Ba3La4O9 (R3), (10-17)-oriented surface by r2SCAN → specific surface energy 0.75 J/m²